Computed values

[optB88-vdW//rev-vdW-DF2] H2O* + O* → 2 OH* on the Si-terminated CoSi2(111) surface (remark: the same calculation in rev-vdW-DF2 missed its lab check; no saddle, as the path falls straight to the products; the top lies below the separated reactants or products): barrier along the proposed path, relative to the separately adsorbed reactants = -0.22 eV
[LAK on r2SCAN geometries] amorphous In-Ga-Zn-O (In:Ga:Zn = 4:2:3), O atom (bonded to 2 In and 1 Ga; 2.63 Å from the defect) at an O vacancy (charge 0; the missing O was bonded to 1 In, 1 Ga and 1 Zn; nearest metals Ga at 1.5 Å, Zn at 1.6 Å, In at 2.1 Å, In at 3.2 Å and In at 3.4 Å) (remark: such values missed their lab check; a learned potential made the glass): ¹⁷O quadrupole coupling C_Q (eQV_zz/h) = 5.14 MHz